First-principles data

| Crystal | Space group | Case | Method | Remark | Result |
|---|---|---|---|---|---|
| aqueous cleavage of the Hf-O bond of Hf(OH)3-OZr(OH)3 (a cluster model of doped or mixed HfO2) by F⁻ | - | 3 additional explicit water molecules, 1 M etchant, pathway in which the metal first binds the incoming group | ωB97M-V/SMD//B3LYP-D4 | this method missed its lab check; includes the metal's uptake of water; the metal may hold too few waters; forms with a further bridge, which can be much lower, were left out | relative Gibbs energy of the post-reaction complex (25 °C, separated reactants as zero) -73.1 kJ mol⁻¹ |
| WCl₅* + AlH₃Cl* → WHCl₅* + AlH₂Cl* on W(110) | - | - | harmonic transition-state theory on RPBE//rev-vdW-DF2 | the barrier may be far too high, as the path may not begin at the reactant's lowest pose; only an estimate, as no saddle converged | log10 k_fwd (s⁻¹ per site, unit coverages) at 200 °C -11.1; log10 k_fwd (s⁻¹ per site, unit coverages) at 300 °C -7.0; log10 k_fwd (s⁻¹ per site, unit coverages) at 400 °C -4.1 |
| transfer of one H atom from adsorbed Cp to the Al-terminated RuAl(100) surface to leave adsorbed cyclo[CCHCHCHCH] | - | - | r2SCAN+rVV10//rev-vdW-DF2 | the same calculation in rev-vdW-DF2 missed its lab check | activation energy from the adsorbed reactant 1.67 eV |
| InAs | F-43m | Sb on In's site at the antiphase boundary on (110), after sliding sideways from the ideal structure, charge 0 | r²SCAN | not checked against measurements; the reference site may not be converged | segregation energy at the site closest to the fault plane (negative = bound) -0.327 eV |
| α-Al₂O₃ | No. 167 | Nb substitutional on Al, ground-state structure at each charge state q | r²SCAN | not checked against measurements | minimum principal component of the elastic dipole tensor, charge state +2, Fermi level at the valence band maximum (positive for expansion) 10.4 eV; middle of the three eigenvalues of the elastic dipole P, charge state q = +2, Fermi level pinned at the VBM, P > 0 for expansion 10.4 eV; elastic dipole tensor, max. principal value (q = +2, EF at VBM, > 0 for expansion) 25.4 eV |
| MgO | Fm-3m | B on Mg's site next to Na on Mg's site, charge 0, Cs symmetry, atom: the defect's Na, with 6 O and 1 B as neighbours | r²SCAN | - | Einstein frequency along the stiffest axis (all other atoms fixed) 393 1/cm; middle principal Einstein frequency of the atom with the rest of the lattice held fixed 342 1/cm; lowest vibrational wavenumber from the single-atom partial Hessian (all other atoms frozen) 323 1/cm |
| aqueous [GeF(OH)5]²⁻ | - | octahedral, singlet | ωB97M-V/SMD//B3LYP-D4 with no outer waters | - | intrinsic atomic orbital partial charge on germanium 1.68 e; intrinsic atomic orbital (IAO) partial charge of the F ligand -0.69 e; IAO charge per coordinated OH group (avg.) -0.60 e; most positive IAO partial charge among the hydrogen atoms 0.373 e |
| the gas-phase dissociative ionization e⁻ + InF2(NH2) → InF2⁺ + NH2 + 2 e⁻ | - | - | r2SCAN-D4//ωB97X-D3(BJ) | not checked against measurements | thermochemical threshold Eth(0 K) 11.74 eV |
| amorphous indium gallium zinc oxide with an atomic ratio of In:Ga:Zn = 2:1:1 | - | O atom (bonded to 2 In, 1 Ga and 1 Zn; 3.00 Å from the defect) at interstitial H (charge -1; as a hydroxyl; nearest metals Zn at 2.5 Å, Zn at 2.6 Å, Ga at 2.7 Å, In at 2.8 Å and Ga at 3.0 Å) | LAK on r2SCAN geometries | such values missed their lab check; a learned potential made the glass; the structure isn't a minimum in HSE06; metals trap two of the electrons, and in HSE06 such forms are almost never as stable as charge +1; includes a lasting rearrangement of the glass | C_Q (e²qQ/h) of ¹⁷O 1.45 MHz |
| B20 CoSi | No. 198 | Ni substitutional on Co | PBEsol | not checked against measurements | defect relaxation volume 0.6 Å3; rate of change of formation energy with (001) in-plane biaxial tensile strain -11 meV/%; formation energy change per unit tensile strain under [100] uniaxial stress -4 meV/% |
| the reaction RhCp(CO)2* → Rh(cyclo[CCHCHCHCH])(CO)2* + H* on Rh(111) | - | - | optB88-vdW//rev-vdW-DF2 | the same calculation in rev-vdW-DF2 missed its lab check; it probably has a faster way to split | activation energy from the adsorbed reactant 0.75 eV; ETS relative to the gas-phase reactant -2.43 eV |
| clean 2×1-reconstructed Si(001) surface containing rebonded SB steps | - | reaction GeCl2(g) → GeCl2* (addition to dangling bonds; the Ge atom bridges the two sites) at two neighbouring rebonded atoms at a step's foot (bare Si and bare Si), lateral cell area of 4.73 nm² | r2SCAN+rVV10 | a structure isn't fully relaxed; the steps were kept buckled, though a level form with spins is lower in some methods | bond length d_Ge–Si in the reaction product (shorter of two new bonds) 2.48 Å; R_Ge–Si (product, longer of two bonds formed) 2.49 Å |
| amorphous In-Zn oxide (In:Zn = 5:1) | - | O atom (bonded to 3 In; 3.50 Å from the defect) at an O vacancy (charge 0; the missing O was bonded to 3 In and 1 Zn; nearest metals In at 1.8 Å, Zn at 2.4 Å, In at 2.6 Å, In at 2.7 Å and In at 3.0 Å) | LAK on r2SCAN geometries | such values missed their lab check; a learned potential made the glass; it may ionize in a larger cell | C_Q (e²qQ/h) of ¹⁷O 3.68 MHz |
| HI adsorbed on bare Cu(111) | - | coverage 1.14 per nm², reacted: split into I (on Cu) and H (on Cu), 1 I-H bond opened | rev-vdW-DF2 | the same calculation in r2SCAN+rVV10 missed its lab check; other products may be lower | adsorption energy of the reacted state relative to the gas-phase molecule (negative if exothermic) -1.94 eV |
| amorphous In-Ga-Zn oxide (In:Ga:Zn = 3:1:1) | - | O atom (bonded to 2 In, 1 Ga and 1 Zn; 3.39 Å from the defect) at interstitial H (charge -1; as H on metal; nearest metals Ga at 1.6 Å, Ga at 2.1 Å, Ga at 3.1 Å, In at 3.2 Å and In at 3.2 Å) | r²SCAN | such values missed their lab check; a learned potential made the glass; usually not the lowest form at this charge | C_Q (e²qQ/h) of ¹⁷O 2.03 MHz; asymmetry parameter of the nuclear quadrupole interaction 0.56 |
| GaN (wurtzite), Y content 16.7% of cation sites | - | (0001) growth plane, 0% biaxial strain, disorder represented by a single quasi-random Ga₄₀Y₈N₄₈ supercell | r2SCAN+rVV10 | not checked against measurements | kt² 5.5 % |
| monolayer of GaS atop a polar Ga₂S₃ monolayer isostructural with α-In₂Se₃ | - | 1×1 stacked on 1×1, lattice mismatch accommodated by straining the polar layer, when its dipole moment, initially directed away from GaS, is reversed | optB86b-vdW | not checked against measurements | ΔE per unit area 0.57 meV Å⁻²; change in the electrostatic potential jump across the slab (upper minus lower vacuum) 2.822 V; change in the mean on-site electrostatic potential of GaS referenced to that of the polar layer 1.389 V |
| β-Si₃N₄ | No. 176 | complex of a P substitutional on Si and a B substitutional on Si, charge -1, spin 1/2, about C1 symmetry, nucleus: P with 4 N at 1.67 to 1.79 Å, part of the defect and with the most spin | r2SCAN on HSE06 geometries | this charge is never the stable one | spin density integrated over the atom's Voronoi cell 0.357 electrons |
| single gas-phase pair of neutral F and V atoms | - | lowest state found, classical two-body scattering using the repulsive portion of V(R), COM collision energy | scalar-relativistic LDA | not checked against measurements | σm at 100 eV 2.11 Å²; σm at 300 eV 1.23 Å²; σm at 1000 eV 0.613 Å²; σm at 3000 eV 0.259 Å² |
| Ir | Fm-3m | jump of one solute Sb atom into a neighboring Ir vacancy, 2.72 Å jump with fractional vector 0, 0.5, 0.5 | RPBE | not checked against measurements | activation barrier for the jump 0.68 eV |
| amorphous In-Zn oxide (In:Zn = 1:1) | - | O atom (bonded to 4 In; to 3 In without the defect; 2.94 Å from the defect) at interstitial H (charge -1; as a hydroxyl; nearest metals In at 2.6 Å, In at 2.7 Å, In at 2.7 Å, Zn at 2.9 Å and Zn at 3.1 Å) | r²SCAN | such values missed their lab check; a learned potential made the glass; metals trap two of the electrons, and in HSE06 such forms are almost never as stable as charge +1; includes a lasting rearrangement of the glass | C_Q (e²qQ/h) of ¹⁷O -2.65 MHz; asymmetry parameter of the nuclear quadrupole interaction 0.36 |
| indium gallium zinc oxide (InGaZnO₄) | No. 10 | complex of an interstitial F atom and an interstitial F atom, Ga and Zn ordered in rows, charge -1, spin 1/2, about Cs symmetry, nucleus: In with 6 O at 2.14 to 2.24 Å, 3.12 Å from the atom with the most spin | PBEsol on HSE06 geometries | this charge is never the stable one; the sign means little, as η is near 1 | e²Qq/h of ¹¹⁵In 165 MHz |
| hydroxylated anatase TiO2(001), with 4.7 terminal OH per nm² | - | surface Ti atom (bonded to 5 O, and to N of the adsorbate; 1.5 Å below the adsorbate-free surface's top heavy atom) beside the adsorbed product of the step O-H* + O-Ti(NMe2)3* → (O)2Ti(NMe2)2* + HNMe2 (earlier: Ti(NMe2)4 binds at O-H and loses NMe2 as HNMe2), coverage 0.78 per nm² | r2SCAN ΔSCF on r2SCAN+rVV10 geometries | its lab check passed, but had no case like this; the real surface's full reconstruction is left out; the product may have lower forms; less sure for a transition metal in a compound | initial-state contribution to the Ti 2p3/2 core-level shift relative to the substrate peak -0.37 eV |
| 3C-SiC | F-43m | Na on Si's site | HSE06 | a further charge may be stable | most positive stable charge 0.00 e |